{"compound": "tetragonal V₅Mo₄", "space_group": "I4/mmm", "method": "r²SCAN", "mean net atomic charge of V from Bader analysis [e]": 0.45, "mean net atomic charge of Mo from Bader analysis [e]": -0.56}
{"compound": "monoclinic CsZn₂InCl₆", "space_group": "C2/c", "method": "r²SCAN+rVV10", "mean net atomic charge of Cs from Bader analysis [e]": 0.87, "mean net atomic charge of Zn from Bader analysis [e]": 1.18, "mean net atomic charge of In from Bader analysis [e]": 0.79, "mean net atomic charge of Cl from Bader analysis [e]": -0.67}
{"compound": "monoclinic Na₂AuSb₂", "space_group": "C2/m", "method": "r²SCAN+rVV10", "mean net atomic charge of Na from Bader analysis [e]": 0.83, "mean net atomic charge of Au from Bader analysis [e]": -0.81, "mean net atomic charge of Sb from Bader analysis [e]": -0.43}
{"compound": "tetragonal Mn₂Ni₄GaAl", "space_group": "P4/mmm", "method": "r²SCAN", "mean net atomic charge of Mn from Bader analysis [e]": 0.59, "mean net atomic charge of Ni from Bader analysis [e]": -0.79, "mean net atomic charge of Ga from Bader analysis [e]": 0.19, "mean net atomic charge of Al from Bader analysis [e]": 1.77}
{"compound": "GdSi3N5", "space_group": "P212121", "method": "r²SCAN", "mean net atomic charge of Gd from Bader analysis [e]": 2.08, "mean net atomic charge of Si from Bader analysis [e]": 3.19, "mean net atomic charge of N from Bader analysis [e]": -2.33}
{"compound": "tetragonal AgCd₂GaSe₄", "space_group": "I4̄2m", "method": "r²SCAN+rVV10", "mean net atomic charge of Ag from Bader analysis [e]": 0.33, "mean net atomic charge of Cd from Bader analysis [e]": 0.81, "mean net atomic charge of Ga from Bader analysis [e]": 1.11, "mean net atomic charge of Se from Bader analysis [e]": -0.76}
{"compound": "Ba3Zn2As4", "space_group": "C2/m", "method": "r²SCAN+rVV10", "mean net atomic charge of Ba from Bader analysis [e]": 1.31, "mean net atomic charge of Zn from Bader analysis [e]": 0.41, "mean net atomic charge of As from Bader analysis [e]": -1.19}
{"compound": "tetragonal La₂SF₄", "space_group": "P4₂/mnm", "method": "r²SCAN", "mean net atomic charge of La from Bader analysis [e]": 2.26, "mean net atomic charge of S from Bader analysis [e]": -1.30, "mean net atomic charge of F from Bader analysis [e]": -0.80}
{"compound": "NiPtZn2", "space_group": "I4/mmm", "method": "r²SCAN", "mean net atomic charge of Ni from Bader analysis [e]": 0.01, "mean net atomic charge of Pt from Bader analysis [e]": -0.98, "mean net atomic charge of Zn from Bader analysis [e]": 0.48}
{"compound": "Sr3Cu2IrO9", "space_group": "P-3m1", "method": "r²SCAN", "mean net atomic charge of Sr from Bader analysis [e]": 1.64, "mean net atomic charge of Cu from Bader analysis [e]": 1.45, "mean net atomic charge of Ir from Bader analysis [e]": 2.24, "mean net atomic charge of O from Bader analysis [e]": -1.12}
{"compound": "La8RuAg2N", "space_group": "P-1", "method": "r²SCAN", "mean net atomic charge of La from Bader analysis [e]": 0.85, "mean net atomic charge of Ru from Bader analysis [e]": -2.15, "mean net atomic charge of Ag from Bader analysis [e]": -1.41, "mean net atomic charge of N from Bader analysis [e]": -1.79}
{"compound": "C8H10K4O13", "space_group": "C2", "method": "r²SCAN+rVV10", "mean net atomic charge of K from Bader analysis [e]": 0.88, "mean net atomic charge of H from Bader analysis [e]": 0.40, "mean net atomic charge of C from Bader analysis [e]": 1.13, "mean net atomic charge of O from Bader analysis [e]": -1.27}
{"compound": "orthorhombic CsLiP₂O₆", "space_group": "Fdd2", "method": "r²SCAN", "mean net atomic charge of Cs from Bader analysis [e]": 0.92, "mean net atomic charge of Li from Bader analysis [e]": 0.91, "mean net atomic charge of P from Bader analysis [e]": 3.86, "mean net atomic charge of O from Bader analysis [e]": -1.59}
{"compound": "hexagonal LaIr₂P", "space_group": "P6₂22", "method": "r²SCAN", "mean net atomic charge of La from Bader analysis [e]": 1.61, "mean net atomic charge of Ir from Bader analysis [e]": -0.69, "mean net atomic charge of P from Bader analysis [e]": -0.24}
{"compound": "hexagonal La₆GaSn₂", "space_group": "P6̄2m", "method": "r²SCAN", "mean net atomic charge of La from Bader analysis [e]": 0.97, "mean net atomic charge of Ga from Bader analysis [e]": -1.95, "mean net atomic charge of Sn from Bader analysis [e]": -1.94}
{"compound": "hexagonal Hf₂NbZn₆", "space_group": "P6/mmm", "method": "r²SCAN", "mean net atomic charge of Hf from Bader analysis [e]": 1.33, "mean net atomic charge of Nb from Bader analysis [e]": 0.88, "mean net atomic charge of Zn from Bader analysis [e]": -0.59}
{"compound": "LaCoIr", "space_group": "C2/m", "method": "r²SCAN", "mean net atomic charge of La from Bader analysis [e]": 1.32, "mean net atomic charge of Co from Bader analysis [e]": -0.11, "mean net atomic charge of Ir from Bader analysis [e]": -1.21}
{"compound": "cubic AuTi₄S₈", "space_group": "F4̄3m", "method": "r²SCAN", "mean net atomic charge of Au from Bader analysis [e]": 0.30, "mean net atomic charge of Ti from Bader analysis [e]": 1.84, "mean net atomic charge of S from Bader analysis [e]": -0.96}
{"compound": "tetragonal CaYMg₂", "space_group": "P4/mmm", "method": "r²SCAN", "mean net atomic charge of Ca from Bader analysis [e]": 1.21, "mean net atomic charge of Y from Bader analysis [e]": 0.91, "mean net atomic charge of Mg from Bader analysis [e]": -1.06}
{"compound": "monoclinic La₆CN₂F₃", "space_group": "C2/m", "method": "r²SCAN", "mean net atomic charge of La from Bader analysis [e]": 1.42, "mean net atomic charge of C from Bader analysis [e]": -2.06, "mean net atomic charge of N from Bader analysis [e]": -1.87, "mean net atomic charge of F from Bader analysis [e]": -0.91}
{"compound": "LaCuSb2", "space_group": "P4/nmm", "method": "r²SCAN+rVV10", "mean net atomic charge of La from Bader analysis [e]": 1.50, "mean net atomic charge of Cu from Bader analysis [e]": -0.09, "mean net atomic charge of Sb from Bader analysis [e]": -0.71}
{"compound": "hexagonal Mn₃Ga", "method": "r²SCAN", "mean net atomic charge of Mn from Bader analysis [e]": 0.21, "mean net atomic charge of Ga from Bader analysis [e]": -0.62}
{"compound": "triclinic C₁₂H₁₀Cl₂N₂Zn", "space_group": "P1̄", "method": "r²SCAN+rVV10", "mean net atomic charge of N from Bader analysis [e]": -1.35, "mean net atomic charge of H from Bader analysis [e]": 0.09, "mean net atomic charge of Zn from Bader analysis [e]": 1.18, "mean net atomic charge of C from Bader analysis [e]": 0.16, "mean net atomic charge of Cl from Bader analysis [e]": -0.68}
{"compound": "orthorhombic YAgAl₂", "space_group": "Cmcm", "method": "r²SCAN", "mean net atomic charge of Y from Bader analysis [e]": 1.56, "mean net atomic charge of Ag from Bader analysis [e]": -1.85, "mean net atomic charge of Al from Bader analysis [e]": 0.14}
{"compound": "tetragonal Ca₂Mg₃", "space_group": "P4/mmm", "method": "r²SCAN", "mean net atomic charge of Ca from Bader analysis [e]": 1.20, "mean net atomic charge of Mg from Bader analysis [e]": -0.80}
{"compound": "monoclinic ordered Rb₀.₂Na₀.₈Br", "space_group": "C2/m", "method": "r²SCAN+rVV10", "mean net atomic charge of Rb from Bader analysis [e]": 0.81, "mean net atomic charge of Na from Bader analysis [e]": 0.88, "mean net atomic charge of Br from Bader analysis [e]": -0.86}
{"compound": "triclinic Zn₂(HPO₃)₂·5H₂O", "space_group": "P1̄", "method": "r²SCAN", "mean net atomic charge of Zn from Bader analysis [e]": 1.44, "mean net atomic charge of H from Bader analysis [e]": 0.43, "mean net atomic charge of P from Bader analysis [e]": 3.67, "mean net atomic charge of O from Bader analysis [e]": -1.40}
{"compound": "La2Ir3PtGa4", "space_group": "P-4m2", "method": "r²SCAN", "mean net atomic charge of La from Bader analysis [e]": 1.66, "mean net atomic charge of Ir from Bader analysis [e]": -1.34, "mean net atomic charge of Pt from Bader analysis [e]": -1.01, "mean net atomic charge of Ga from Bader analysis [e]": 0.43}
{"compound": "KCaZnF6", "space_group": "Imma", "method": "r²SCAN", "mean net atomic charge of K from Bader analysis [e]": 0.92, "mean net atomic charge of Ca from Bader analysis [e]": 1.70, "mean net atomic charge of Zn from Bader analysis [e]": 1.72, "mean net atomic charge of F from Bader analysis [e]": -0.72}
{"compound": "Mn2Pd7Au3", "space_group": "Fmmm", "method": "r²SCAN", "mean net atomic charge of Mn from Bader analysis [e]": 1.03, "mean net atomic charge of Pd from Bader analysis [e]": -0.14, "mean net atomic charge of Au from Bader analysis [e]": -0.36}
{"compound": "orthorhombic K₂PbInBr₅", "space_group": "Cmc2₁", "method": "r²SCAN+rVV10", "mean net atomic charge of K from Bader analysis [e]": 0.85, "mean net atomic charge of Pb from Bader analysis [e]": 1.19, "mean net atomic charge of In from Bader analysis [e]": 0.72, "mean net atomic charge of Br from Bader analysis [e]": -0.72}
{"compound": "orthorhombic CaAg₇Al₅", "space_group": "Imm2", "method": "r²SCAN", "mean net atomic charge of Ca from Bader analysis [e]": 1.40, "mean net atomic charge of Ag from Bader analysis [e]": -0.75, "mean net atomic charge of Al from Bader analysis [e]": 0.77}